r2SCAN meta-GGA gives In3Ru2Ce2 in Pnma, orthorhombic a mean Ce Bader volume of 21.6 Å3, a mean Ru Bader volume of 23.2 Å3 and a mean In Bader volume of 22.5 Å3.

r²SCAN+rVV10 predicts that Sr3ScHf2As6 in C2/m has a mean Sr Bader volume of 18.9 Å3, a mean Sc Bader volume of 11.5 Å3, a mean Hf Bader volume of 14.6 Å3 and a mean As Bader volume of 32.9 Å3.